Simulation summary

Ga_Si near the Si3N4/GaN polar-face interfaces, amorphous Si3N4 on GaN(0001) (Ga face), interface no. 1, 5.6 Å from the interface into the Si3N4, site with 4 N nearest neighbours by DFT-HSE06 (remark: one site in one model; includes a wider rearrangement of the stack; involves a charge at which the stack's own anions bond to each other; its depth differs with its charge; this method missed its lab check) => Et − Ev (+1/-1), GaN 1.53 eV, distance below the GaN CBM of the Fermi level at which charge states +1 and -1 have equal formation energy 1.68 eV, thermodynamic charge-state transition energy (+1/-1) measured from the valence band top of amorphous Si3N4 1.16 eV, depth of the (+1/-1) defect level below the conduction band edge of amorphous Si3N4 3.28 eV
N vacancy close to the GaN(1-100)/SiO2 interface, 0.5 Å from interface 1 on the GaN side, at a site with 3 Ga and 1 Si nearest neighbours by HISS (remark: one site in one model; the defect moves or rebonds away from this site; includes a wider rearrangement of the stack; the same calculation in HSE06 missed its lab check) => Et − Ev (+3/+1), GaN 2.12 eV